Calculated properties

formula, space group, case, theory, remark, result
amorphous MoO3 with 4.1 OH per nm² (a model of molybdenum's native oxide), -, "HfCl4 adsorbed on a full inhibitor layer of (dimethylamino)trimethylsilane (bound by SiMe3(NMe2) + H* → SiC3H9* + C2H7N; 2.7 per nm²), 1.46 nm² cell", HSE06-D3(BJ)//r2SCAN+rVV10, not checked against measurements; one patch of a glass that a learned potential made, "molecular adsorption energy, E(surface + molecule) − E(surface) − E(molecule) -0.94 eV"
interstitial-type O defect near the boundary of non-crystalline SiO₂ on non-crystalline InGaZnO₄, -, "3.2 Å into the amorphous InGaZnO4 from interface 2, bonded to 2 In + 1 O at charge +1, bonded to 3 In + 1 Zn at charge -2", HISS, one site in one model; the glass itself may hold the carrier; includes a wider rearrangement of the stack; the same calculation in HSE06 missed its lab check, defect level (0/-2) above E_V of a-InGaZnO₄ 2.88 eV
cristobalite-like GeSe2, I-42d, Mo on Ge's site, r2SCAN+rVV10, this charge state isn't settled, "closest molybdenum–selenium distance, charge state 0 2.42 Å; Mo dopant offset from the lattice site at q = 0 0.01 Å; closest molybdenum–selenium distance, charge state -2 2.41 Å; Mo dopant offset from the lattice site at q = -2 0.47 Å"
"SiMe3(NEt2) adsorbed on Mo(110), with half a layer of O in threefold hollows (2×1)", -, "molecular adsorption, coverage 0.89 nm⁻²", r2SCAN+rVV10, -, "Bader charge on the adsorbate (net, positive for electron loss) 0.11 e; change in surface work function due to the adsorbate -0.79 eV"
amorphous Al₂O₃ with 7.2 OH/nm², -, "reaction O-H* + MoCl5 → O-MoCl4* + HCl at a full inhibitor layer of pivalic acid (bound by tBuCOOH + OH* → C5H9O2* + H2O; 3.6 per nm²), less one molecule per cell,, A = 1.11 nm² per cell", rev-vdW-DF2//r2SCAN+rVV10, "not checked against measurements; from a constrained structure, not a true saddle; one patch of a glass that a learned potential made; the slab has a lower form; the true top may be higher", "E_TS − E(separated reactants) 0.42 eV; E_a from the adsorbed state 1.12 eV; increase in TS energy caused by the inhibitor, relative to the uninhibited surface, each at its best site 1.43 eV"
gas-phase reaction SiHMe3 → SiMe2 + CH4, -, -, PBE0-D3(BJ), the same calculation in ωB97M-V missed its lab check, enthalpy of activation at 298 K (one step) 304.3 kJ mol⁻¹; entropy of activation at 298 K and 1 bar (one step) 13 J/(mol K)
amorphous In-Ga-Zn oxide (In:Ga:Zn = 4:1:1), -, "In atom (bonded to 5 O; 3.08 Å from the defect) at an O vacancy (charge +2; the missing O was bonded to 3 In and 1 Ga; nearest metals In at 2.2 Å, In at 2.3 Å, In at 2.4 Å, Ga at 2.4 Å and In at 3.1 Å)", r²SCAN, "not checked against measurements; a learned potential made the glass; without the cell's charged background, about 0.2 eV higher per unit of positive charge; with the core hole its sign may differ", "initial-state In 1s binding energy relative to the average for indium in the defect-free film 0.11 eV; In 1s binding energy shift in the initial-state approximation, relative to the same atom without the defect 0.33 eV"
IrLaP, "I4₁md, No. 109", r²SCAN geometry, GGA-PBEsol, -, v_F (Fermi-surface average) 3.71 ×10⁵ m/s
4H-CSi, "P6₃mc, No. 186", "S substitutional on C, 4H, hexagonal carbon site, +2 charge state, defect density 1e20 cm⁻³, electron-phonon scattering neglected, isotropic average", PBEsol (partly with r2SCAN force constants) + T-matrix and Boltzmann transport, the same calculation in r2SCAN missed its lab check on dopants that give free carriers; the defect's scattering is probably a little low, phonon thermal conductivity degradation (T = 300 K) 36 %; defect-induced thermal resistivity at 300 K 1.3 m K/kW
"vacancy-compensated Sr-doped Pca2₁ Hf₀.₅Zr₀.₅O₂, Sr on 3.12% of cation sites and vacancies on 1.56% of O sites", -, "fully relaxed, single Zr₁₆Hf₁₅SrO₆₃ SQS", r2SCAN+rVV10, -, effective coordination number of Sr 6.3; average length of bonds to Sr 2.440 Å; effective coordination number of Hf 6.7; average length of bonds to Hf 2.129 Å; effective coordination number of Zr 6.6; average length of bonds to Zr 2.143 Å
the Σ3 (111)[1-10] symmetric tilt grain boundary in rock-salt TiC, -, -, r2SCAN + Landauer transport, this method missed its lab check on pure metals' clean boundaries, specific resistance (resistance × area) 4.45 fΩ m²; average probability of electron reflection 59.7 %; G/A (Landauer) 0.1343 ×10¹⁵ S/m²
(110) facet of ZnF₂, -, "reaction Zn(C2H5)* + F* + C2H6(g) → Zn(C2H5)2* + HF(g) at a top Zn atom (originally bonded to 5 F), surface area of 1.65 nm² per cell", rev-vdW-DF2//r2SCAN+rVV10, not checked against measurements; a state may be metastable, ligand-uptake reaction energy 2.56 eV
the gas-phase dissociative ionization e⁻ + AlMe2(acac) → AlMe2 + acac⁺ (rearranged) + 2 e⁻, -, acac: acetylacetonato, r2SCAN-D4//ωB97X-D3(BJ), not checked against measurements, thermodynamic threshold (T = 0 K) 14.21 eV
the gas-phase ion-pair formation e⁻ + IBr → I⁺ + Br⁻ + e⁻, -, -, PBE0-D3(BJ)//ωB97X-D3(BJ), not checked against measurements, thermodynamic threshold (T = 0 K) 8.90 eV
gas-phase reaction Hf(MeCp)(NMe2)3 → Hf(MeCp)(NMe2)2 + NMe2, -, -, a collision-limit estimate on PBE0-D3(BJ), not checked against measurements, log10 of an upper bound on the high-pressure rate constant in s⁻¹ at 200 °C -19.2; log10 of an upper bound on the high-pressure rate constant in s⁻¹ at 300 °C -12.4; log10 of an upper bound on the high-pressure rate constant in s⁻¹ at 400 °C -7.6
amorphous Ga-Zn oxide (Ga:Zn = 5:1), -, O atom (of those within 4 Å) whose 1s level changes most at an O vacancy (charge +2), HSE06 ΔSCF on r2SCAN geometries, "not checked against measurements; a learned potential made the glass; without the cell's charged background, about 0.2 eV higher per unit of positive charge; some sites include a lasting rearrangement of the glass", "average O 1s binding energy shift of 7 sites with respect to the O average in the defect-free film 0.68 eV; E_b(O 1s, lowest of 7 sites) − E_b(O 1s, defect-free film mean) -0.24 eV; ΔBE(O 1s) relative to the O mean in the defect-free film (max of 7 sites) 1.72 eV"